Within RPBE//r2SCAN+rVV10, the reaction GeCl4(g) + H* → GeCl3* + HCl(g) (exchange with a surface group; the two bonds swap partners) at a surface Ge atom next to Si on Si(001)-(2×1):H (in-plane supercell area of 2.36 nm²) (remark: not checked against measurements) is found to have an energy change on reactant adsorption (adsorbed minus separated) of 0.29 eV and a reaction energy from separated reactants to separated products of 0.07 eV. The ligand transfer F* + SiCl4 → Cl* + SiFCl3, which hands Cl to a top Al atom (originally bonded to 5 F) on (11-20) face of alpha-AlF₃ (surface area of 1.39 nm² per cell) was studied in RPBE//r2SCAN+rVV10 (remark: not checked against measurements), where its energy of adsorption before the reaction step (negative if bound) equals 0.39 eV, its reaction energy from the separated reactants to the separated products equals -0.09 eV, its ΔE from separated reactants to adsorbed products, prior to desorption equals 0.47 eV and its energy change on desorption of the gaseous product equals -0.56 eV. Within HSE06-D3(BJ)//r2SCAN+rVV10 with a CCSD(T) cluster correction, the etch step (*O)3SiF + HF(g) → (*O)2SiF2 + *OH (HF breaking the Si-O back bond; biaxially strained by +4%) on α-cristobalite SiO₂ cut along the (101) plane and hydroxylated to 4.9 Q³ Si–OH groups per nm² (simulation cell of 1.76 nm²) (remark: not checked against measurements) is found to have an energy change on adsorption of the intact reactant (negative if bound) of -0.73 eV and a reaction energy ΔE_r (product relative to isolated reactants) of -0.23 eV. The reaction AsH2C(CH3)3(g) + Cl* → AsHC(CH3)3* + HCl(g) (exchange with a surface group; the molecule's H atom bonds to the surface group's Cl atom, and the rest of the molecule stays on the surface) at a surface Ga atom on GaSb (110) surface, otherwise clean (H on an adjacent Sb, 1.58 nm² surface cell) was studied in r2SCAN+rVV10 (remark: not checked against measurements), where its energy of adsorption before reaction, with negative values for bound states equals -1.20 eV, its reaction energy from separated reactants to separated products equals 0.46 eV, its energy of the adsorbed products relative to the separated reactants, before desorption equals -0.07 eV and its ΔE_des of the gaseous product equals 0.53 eV. The etch step CH2F2(g) → CH2F (on 1 Cu) + F (on 1 Cu), with the surface's Cu-Cu and Cu-Cu formed (CH2F2 breaking its C-F bond) on pristine Cu₂O(111) (simulation cell of 1.24 nm²) was studied in HSE06-D3(BJ)//r2SCAN+rVV10 (remark: not checked against measurements; the surface is metastable, as it has a lower form), where its energy change on adsorption of the intact reactant (negative if bound) equals -0.37 eV and its reaction energy ΔE_r (product relative to isolated reactants) equals 0.72 eV. The reaction PH3(g) → PH2* + H* (dissociative adsorption) at two atoms of one trimer (bare As and bare As) on clean InAs(111)B-2×2 (1.92 nm² cell) was studied in rev-vdW-DF2//r2SCAN+rVV10 (remark: not checked against measurements), where its energy of adsorption before reaction, with negative values for bound states equals -0.29 eV. Within rev-vdW-DF2//r2SCAN+rVV10, the etch step (*N)2SiF2 + HCl(g) → (*N)SiClF2 + *NH (HCl breaking the Si-N back bond; once the site has reacted with 1 HF) on Si₃N₄ (amorphous, surface NH₂: 4.3 nm⁻², surface NH: 4.3 nm⁻²) (site: Si, initial bonds: F 1.59 Å, F 1.61 Å, N 1.73 Å, N 1.75 Å, bond broken: 1.73 Å, cell area: 1.16 nm²) (remark: not checked against measurements; a proton is already shared or passed in the adsorbed state; one patch of a glass that a learned potential made; one site of one small amorphous model; the surface is metastable, as it has a lower form) is found to have an energy change on adsorption of the intact reactant (negative if bound) of -0.87 eV. The etch step (*Ge)3GeBr + HF(g) → (*Ge)2GeBrF + *GeH (HF breaking the Ge-Ge back bond) on H-terminated Ge(111) with one H per top-layer Ge atom (surface area of 1.25 nm² per cell) was studied in ωB97M-V//r2SCAN+rVV10 (remark: not checked against measurements), where its energy of adsorption before the reaction step (negative if bound) equals -0.25 eV and its ΔE from the separated reactants to the product equals 0.65 eV. Within r2SCAN+rVV10, the ligand transfer F* + BCl3 → Cl* + BFCl2, which hands Cl to a top Sn atom (originally bonded to 6 F; already with 2 Cl in place of as many F) on SnF4(001) (1.65 nm² cell) (remark: not checked against measurements) is found to have an energy of adsorption before the reaction step (negative if bound) of -0.31 eV and a ΔE from separated reactants to adsorbed products, prior to desorption of 0.25 eV. Within r2SCAN+rVV10, the ligand transfer F* + Hhfac → hfac* + HF, which hands hfac to the added Zn atom (originally bonded to 5 F) on ZnF₂(110) with an extra ZnF₂ formula unit (surface area of 1.65 nm² per cell) (remark: not checked against measurements) is found to have an energy of adsorption before the reaction step (negative if bound) of -1.52 eV, a reaction energy from the separated reactants to the separated products of -0.97 eV, a ΔE from separated reactants to adsorbed products, prior to desorption of -1.35 eV and an energy change on desorption of the gaseous product of 0.38 eV. Within rev-vdW-DF2//r2SCAN+rVV10, the reaction NH3 → NH2* + H* (dissociative adsorption) on uncovered Re(0001) surface (A = 1.05 nm² per surface cell) (remark: not checked against measurements) is found to have an energy of adsorption before reaction, with negative values for bound states of -1.10 eV, a ΔE_rxn from the separated reactants to the product of -1.39 eV and a product energy referenced to the separated reactants, at the energetically preferred site found of -1.47 eV. The reaction Si-H* + SiH2(NHtBu)2 → Si-NHtBu* + SiH3(NHtBu) (ligand's swap with surface hydrogen) on Si(100)-(2×1), with one H on each dimer atom (1.18 nm² cell) was studied in HSE06-D3(BJ)//r2SCAN+rVV10 with a ωB97M-V cluster correction (remark: not checked against measurements), where its energy change on reactant adsorption (adsorbed minus separated) equals -0.67 eV, its reaction energy from separated reactants to separated products equals 0.03 eV, its reaction energy ΔE_r before product desorption, referenced to the separated reactants equals -0.44 eV and its energy required to desorb the gaseous product equals 0.47 eV. Within HSE06-D3(BJ)//r2SCAN+rVV10, the ligand transfer F* + TiCl4 → Cl* + TiFCl3, which hands Cl to a top Y atom (originally bonded to 8 F) on YF₃(010) (surface area of 1.66 nm² per cell) (remark: not checked against measurements) is found to have an energy of adsorption before the reaction step (negative if bound) of -1.09 eV, a reaction energy from the separated reactants to the separated products of -0.14 eV, a ΔE from separated reactants to adsorbed products, prior to desorption of -1.23 eV and an energy change on desorption of the gaseous product of 1.09 eV. Within r2SCAN+rVV10, the reaction SbH3(g) → SbH2* + H* (dissociative adsorption; SbH2 goes to the Ge atom and H to the Sn atom) at the two atoms of one dimer (bare Ge and bare Sn) on bare germanium (001) wafer surface, 2×1 reconstructed (A = 2.56 nm² per surface cell) (remark: not checked against measurements) is found to have an energy of adsorption before reaction, with negative values for bound states of -0.88 eV and a ΔE_rxn from the separated reactants to the product of -1.61 eV. The reaction O-H* + Ti(C5Me5)(OMe)3 → O-Ti(C5Me5)(OMe)2* + MeOH (first ligand exchange) on hydroxylated anatase TiO2(001), with 4.7 terminal OH per nm² (1.28 nm² cell) was studied in RPBE//r2SCAN+rVV10 (remark: not checked against measurements), where its energy of adsorption before reaction, with negative values for bound states equals -0.02 eV, its reaction energy from separated reactants to separated products equals 0.76 eV, its energy of reaction from isolated reactants to isolated products, at the best site identified equals 0.35 eV, its energy of the adsorbed products relative to the separated reactants, before desorption equals 1.06 eV and its ΔE_des of the gaseous product equals -0.30 eV. The reaction AsH2C(CH3)3(g) → AsHC(CH3)3* + H* (dissociative adsorption; AsHC(CH3)3 goes to the Ga atom and H to the As atom) at the two atoms of one dimer (bare Ga and bare As) on (001)-oriented GaAs with a clean c(4×4)α surface (site: central dimer of a block, cell area: 1.28 nm²) was studied in RPBE//r2SCAN+rVV10 (remark: not checked against measurements), where its energy of adsorption before reaction, with negative values for bound states equals -0.16 eV and its ΔE_rxn from the separated reactants to the product equals 0.09 eV. Within HSE06-D3(BJ)//r2SCAN+rVV10, the reaction Sb(CH3)3(g) → Sb(CH3)2* + CH3* (dissociative adsorption; Sb(CH3)2 goes to the P atom and CH3 to the Ga atom) at two bonded surface atoms (bare Ga and bare P) on GaP(110) (clean surface) (in-plane supercell area of 1.25 nm²) (remark: not checked against measurements) is found to have an energy change on reactant adsorption (adsorbed minus separated) of -1.48 eV and a ΔE_rxn (separated reactants → product) of -1.82 eV. The reaction Si2H6(g) → SiH3* + SiH3* (dissociative adsorption; SiH3 goes to the Al adatom and SiH3 to the Al rest atom) at an adatom and the nearest rest atom (bare Al and bare Al) on Al-adatom (2 × 2) structure of the clean AlN(0001) surface (in-plane supercell area of 1.00 nm²) was studied in r2SCAN+rVV10 (remark: not checked against measurements), where its energy change on reactant adsorption (adsorbed minus separated) equals -0.95 eV. Within rev-vdW-DF2//r2SCAN+rVV10, the etch step (*NH)2(*O)Si(OH) + HF(g) → (*NH)2SiF(OH) + *OH (HF breaking the Si-O back bond, with a neighbouring group of the surface as the proton's relay) on NH₂/OH/NH-terminated a-Si₂N₂O (1.7, 3.4 and 3.4 groups/nm², respectively) (site: Si, initial bonds: O 1.62 Å, O 1.66 Å, N 1.70 Å, N 1.73 Å, bond broken: 1.66 Å, cell area: 1.18 nm²) (remark: not checked against measurements; one patch of a glass that a learned potential made; one site of one small amorphous model; the surface is metastable, as it has a lower form) is found to have an energy change on adsorption of the intact reactant (negative if bound) of -0.81 eV. The reaction O-H* + Cu(dmap)2 → O-Cu(dmap)* + Hdmap (first ligand exchange; dmap = 1-dimethylamino-2-propoxo) on hydroxylated m-HfO₂(-111) with 2.3 terminal and 2.3 bridging OH groups per nm² (A = 1.31 nm² per surface cell) was studied in HSE06-D3(BJ)//r2SCAN+rVV10 (remark: not checked against measurements), where its energy of adsorption before reaction, with negative values for bound states equals -2.33 eV, its reaction energy from separated reactants to separated products equals -0.59 eV, its energy of reaction from isolated reactants to isolated products, at the best site identified equals -1.63 eV, its energy of the adsorbed products relative to the separated reactants, before desorption equals -2.79 eV and its ΔE_des of the gaseous product equals 2.20 eV. The etch step CH3F(g) → CH3 (on 2 Ni) + F (on 2 Ni) (CH3F breaking its C-F bond) on Ni (100) surface, no adsorbates (surface area of 0.96 nm² per cell) was studied in r2SCAN+rVV10 (remark: not checked against measurements), where its energy of adsorption before the reaction step (negative if bound) equals -0.41 eV and its ΔE from the separated reactants to the product equals -1.91 eV. Within r2SCAN+rVV10, the reaction SiH2(g) → SiH2* (addition to dangling bonds; the Si atom bridges the two sites) at two neighbouring top atoms (bare C and bare C) on otherwise H-covered diamond(111) (0.88 nm² cell) (remark: not checked against measurements; a structure isn't fully relaxed; its electronic state is in doubt; one of the step's bonds has already formed) is found to have an energy of adsorption before reaction, with negative values for bound states of -2.84 eV. Within ωB97M-V//r2SCAN+rVV10, the reaction O-H* + AlMe3 → O-AlMe2* + CH4 (first ligand exchange) on hydroxylated β-Ga₂O₃(010) with 5.8 terminal and 5.8 bridging OH/nm² (A = 1.37 nm² per surface cell) (remark: not checked against measurements) is found to have an energy of adsorption before reaction, with negative values for bound states of -1.53 eV, a reaction energy from separated reactants to separated products of -3.06 eV, an energy of reaction from isolated reactants to isolated products, at the best site identified of -3.14 eV, an energy of the adsorbed products relative to the separated reactants, before desorption of -3.26 eV and a ΔE_des of the gaseous product of 0.21 eV. Within r2SCAN+rVV10, the reaction AlMe3 → AlMe2* + Me* (dissociative adsorption) on InP(110) clean surface (A = 1.47 nm² per surface cell) (remark: not checked against measurements) is found to have an energy of adsorption before reaction, with negative values for bound states of -1.45 eV, a ΔE_rxn from the separated reactants to the product of -1.31 eV and a product energy referenced to the separated reactants, at the energetically preferred site found of -1.42 eV.